Calculated properties

- the gas-phase protolysis SiH2I2 + PH3 → PH2SiH2I + HI: transition-state theory with Eckart tunneling on CCSD(T)//ωB97X-D3(BJ) (remark: the same calculation in ωB97M-V missed its lab check on rates; its basis overbinds saddles with such heavy atoms, so the barrier is probably too low) decadic logarithm of the reaction rate constant in cm³ per molecule per second at 100 °C in the high-pressure limit -29.3, decadic logarithm of the reaction rate constant in cm³ per molecule per second at 200 °C in the high-pressure limit -25.9, decadic logarithm of the reaction rate constant in cm³ per molecule per second at 300 °C in the high-pressure limit -23.7, decadic logarithm of the reaction rate constant in cm³ per molecule per second at 400 °C in the high-pressure limit -22.0
- protonolysis channel of the gas-phase SnCl₄ + (CH₃)₂NNH₂ reaction leading to Sn(CH₃N(CH₃)NH)Cl₃ + HCl: transition-state theory with Eckart tunneling on ωB97M-V//ωB97X-D3(BJ) (remark: this method missed its lab check on rates) decadic logarithm of the reaction rate constant in cm³ per molecule per second at 100 °C in the high-pressure limit -21.9, decadic logarithm of the reaction rate constant in cm³ per molecule per second at 200 °C in the high-pressure limit -20.4, decadic logarithm of the reaction rate constant in cm³ per molecule per second at 300 °C in the high-pressure limit -19.4, decadic logarithm of the reaction rate constant in cm³ per molecule per second at 400 °C in the high-pressure limit -18.7
- gas-phase silylation Pt(CH3)3Cp + SiH4 → Pt(SiH3)(CH3)2Cp + CH4: transition-state theory with Eckart tunneling on PBE0-D3(BJ)//ωB97X-D3(BJ) (remark: not checked against measurements; part of the path wasn't followed, so the barrier may be higher; a lower saddle may exist; one step's saddle wasn't found in DFT) decadic logarithm of the reaction rate constant in cm³ per molecule per second at 100 °C in the high-pressure limit -32.4, decadic logarithm of the reaction rate constant in cm³ per molecule per second at 200 °C in the high-pressure limit -28.5, decadic logarithm of the reaction rate constant in cm³ per molecule per second at 300 °C in the high-pressure limit -25.9, decadic logarithm of the reaction rate constant in cm³ per molecule per second at 400 °C in the high-pressure limit -24.1
- vapor-phase conversion of CoCl₂ into CoH(CH₃)Cl₂ via CH₄ oxidative addition: transition-state theory with Eckart tunneling on PW6B95-D3(BJ)//ωB97X-D3(BJ) (remark: the same calculation in ωB97M-V missed its lab check on rates; needs a change of spin, so may be far slower; may be far slower at low pressure) log10 k_∞ (cm³ molec⁻¹ s⁻¹, doublet PES, T = 100 °C) -44.4, log10 k_∞ (cm³ molec⁻¹ s⁻¹, doublet PES, T = 200 °C) -37.5, log10 k_∞ (cm³ molec⁻¹ s⁻¹, doublet PES, T = 300 °C) -33.0, log10 k_∞ (cm³ molec⁻¹ s⁻¹, doublet PES, T = 400 °C) -29.7